{"formula": "Ag5/4H-SiC(0001):H (one H on each top-layer Si)", "case": "lowest-energy flat-lying configuration", "xc": "r2SCAN+rVV10", "remark": "the flat form isn't level", "shortest intracluster Ag–Ag distance [Å]": 2.65, "nearest-neighbor distance to a surface H atom [Å]": 2.10, "Q_Bader of the cluster [e]": 0.05, "net Hirshfeld spin moment of the cluster [Bohr magnetons]": 0.8, "E_adh, frozen free-cluster reference (positive = bound) [eV]": 0.94}
{"formula": "cluster of 5 Ag atoms on Pt(111)", "case": "lowest-energy flat-lying configuration", "xc": "r2SCAN+rVV10", "remark": "the program warned about an electronic state", "shortest intracluster Ag–Ag distance [Å]": 2.82, "nearest-neighbor distance to a surface Pt atom [Å]": 2.72, "Q_Bader of the cluster [e]": 0.91, "net Hirshfeld spin moment of the cluster [Bohr magnetons]": 0.0, "E_adh, frozen free-cluster reference (positive = bound) [eV]": 9.33}
{"formula": "5-atom Ag cluster on θ-TaN(0001) with a full layer of NH in the sites of the next N", "case": "most stable 3D or vertical isomer", "xc": "DFT-PBEsol", "remark": "an idealized termination", "shortest intracluster Ag–Ag distance [Å]": 2.58, "nearest-neighbor distance to a surface H atom [Å]": 2.19, "Q_Bader of the cluster [e]": 0.29, "net Hirshfeld spin moment of the cluster [Bohr magnetons]": 0.0, "E_adh, frozen free-cluster reference (positive = bound) [eV]": 1.80}
{"formula": "6-atom Ag cluster on bare W-terminated WC(0001)", "case": "lowest-energy flat-lying configuration", "xc": "r2SCAN+rVV10", "shortest intracluster Ag–Ag distance [Å]": 2.82, "nearest-neighbor distance to a surface W atom [Å]": 2.74, "Q_Bader of the cluster [e]": -1.37, "net Hirshfeld spin moment of the cluster [Bohr magnetons]": 0.0, "E_adh, frozen free-cluster reference (positive = bound) [eV]": 10.31}
{"formula": "a 6-atom Ag cluster on Ru(0001)", "case": "lowest heaped or upright form", "xc": "r2SCAN+rVV10", "shortest intracluster Ag–Ag distance [Å]": 2.66, "nearest-neighbor distance to a surface Ru atom [Å]": 2.68, "Q_Bader of the cluster [e]": -0.08, "net Hirshfeld spin moment of the cluster [Bohr magnetons]": 0.0, "E_adh, frozen free-cluster reference (positive = bound) [eV]": 9.55}
{"formula": "cluster of 2 Ag atoms on Al(111)", "case": "most stable 3D or vertical isomer", "xc": "r2SCAN+rVV10", "shortest intracluster Ag–Ag distance [Å]": 2.57, "nearest-neighbor distance to a surface Al atom [Å]": 2.58, "net Hirshfeld spin moment of the cluster [Bohr magnetons]": 0.0, "E_adh, frozen free-cluster reference (positive = bound) [eV]": 2.02}
{"formula": "a 3-atom Ag cluster on TiN(111), with a full layer of NH in the places of the next N", "case": "lowest flat-lying form", "xc": "r2SCAN+rVV10", "remark": "an idealized termination", "shortest intracluster Ag–Ag distance [Å]": 2.61, "nearest-neighbor distance to a surface H atom [Å]": 2.36, "Q_Bader of the cluster [e]": -0.40, "net Hirshfeld spin moment of the cluster [Bohr magnetons]": 0.0, "E_adh, frozen free-cluster reference (positive = bound) [eV]": 1.61}
{"formula": "cluster of 5 Ag atoms on a 1L h-BN sheet", "case": "most stable 3D or vertical isomer", "xc": "r2SCAN+rVV10", "shortest intracluster Ag–Ag distance [Å]": 2.59, "nearest-neighbor distance to a surface N atom [Å]": 2.37, "Q_Bader of the cluster [e]": 0.00, "net Hirshfeld spin moment of the cluster [Bohr magnetons]": 1.0, "E_adh, frozen free-cluster reference (positive = bound) [eV]": 1.09}